Simulation summary

Within DFT (r2SCAN), NaGaS2 (I-42d) is found to have a static permittivity of 8. AgAlSiSe4 (I-4) (+2% uniaxial strain along [001], other dimensions held) was studied in DFT (r2SCAN), where its static permittivity equals 9. SnIn2CdO6 (R3, rhombohedral) (under uniaxial strain of +1.5% in the [1-100] direction) was studied in DFT (r2SCAN), where its static permittivity equals 12. Within DFT (r2SCAN), CdHOBr (P63mc, hexagonal) (biaxially strained by +1.5% in the (0001) plane) is found to have a static permittivity of 9. Within DFT-PBEsol, LiZrNO (Pmmn) (on the lattice of LiTiNO) (remark: doubtful) is found to have a static permittivity of 27. AgNaF2 (R-3m, rhombohedral) was studied in DFT (r2SCAN), where its static permittivity equals 5. Within DFT (r2SCAN), LuCsSTe (R3m, rhombohedral) is found to have a static permittivity of 12. Within DFT (r2SCAN), KNa2POS3 (Cm) (at 1.5 GPa) is found to have a static permittivity of 7. Cd5MgSe6 (C222, orthorhombic) was studied in DFT (r2SCAN), where its static permittivity equals 9. Within DFT (r2SCAN), SrCa4CdSe6 (C2/m) (-3.6% biaxial strain in the (010) plane) is found to have a static permittivity of 16. Zn3S2Te (I-4m2, tetragonal) was studied in DFT-PBEsol (remark: doubtful), where its static permittivity equals 10. Within DFT (r2SCAN), Li2AlIrO4 (P2/m) is found to have a static permittivity of 17. CdZnSrF6 (P312, trigonal) was studied in DFT-PBEsol, where its static permittivity equals 8. KRhS2 (P-3m1) was studied in DFT-PBEsol (remark: doubtful), where its static permittivity equals 12. CsYBiH (P3m1) was studied in DFT (r2SCAN), where its static permittivity equals 9. Within DFT-PBEsol, ZnLuPO (R-3m, rhombohedral) (under uniaxial strain of -0.8% in the [1-100] direction) (remark: doubtful) is found to have a static permittivity of 19. Within DFT (LDA), TlHCl2 (R-3m, rhombohedral) is found to have a static permittivity of 14. HfSnO3 (R3m, rhombohedral) (initial space group R3m) was studied in DFT (LDA), where its static permittivity equals 24. ordered Mo0.5W0.5O3 (P-1, triclinic) was studied in DFT (r2SCAN), where its static permittivity equals 27. Cs2ZnF4 (I4/mmm) (on the lattice of Fr2ZnF4) was studied in DFT (r2SCAN), where its static permittivity equals 9. Within DFT (r2SCAN), PtLi2O3 (C2/m, monoclinic) (under 5 GPa) is found to have a static permittivity of 14. Within DFT-PBEsol, SnSr3Li4GeN6 (Cm, monoclinic) is found to have a static permittivity of 25. Within DFT (r2SCAN), Si2Se3O (C2) is found to have a static permittivity of 7. Within DFT-PBEsol, MgCdZn3S5 (R3m) (+2% uniaxial strain along [1-100], other dimensions held) is found to have a static permittivity of 9. SbAsN6 (R3, rhombohedral) (under uniaxial strain of +1.5% in the [11-20] direction) was studied in DFT (r2SCAN) (remark: doubtful), where its static permittivity equals 13. Within DFT-PBEsol, Li2AgAsS4 (I-42m) (+1.5% biaxial strain in the (100) plane) is found to have a static permittivity of 9. Within DFT-PBEsol, Cs2GeF2Cl4 (I4/mmm, tetragonal) (under 4 GPa) is found to have a static permittivity of 5. Within DFT-PBEsol, Hf2PbSrS2O4 (Cm, monoclinic) is found to have a static permittivity of 47. Within DFT-PBEsol, Ra2NaO6Cl (Fm-3m, cubic) (remark: doubtful) is found to have a static permittivity of 13. ordered Hf0.25Zr0.5Ti0.25O2 (P-42m, tetragonal) ((100) plane strained biaxially by +1%, remaining dimensions unchanged) was studied in DFT (r2SCAN), where its static permittivity equals 31. Within DFT-PBEsol, ordered Na0.5Li1.5SnO3 (P1, triclinic) is found to have a static permittivity of 9. Within DFT-PBEsol, AuRbS (Cmcm, orthorhombic) is found to have a static permittivity of 9.